DFT results

We ran HSE06 hybrid DFT on Fe on Ga's site in wurtzite GaN in P63mc (charge 0, spin 5/2, about C3v symmetry, nucleus: Ga with 4 N at 1.95 to 1.96 Å, 5.19 Å from the atom with the most spin) and found that its ⁶⁹Ga quadrupolar coupling constant CQ is 2.63 MHz, its asymmetry parameter η is 0.00 and its ∫(ρ↑ − ρ↓) dV over the atom's Voronoi cell is 0.000 electrons.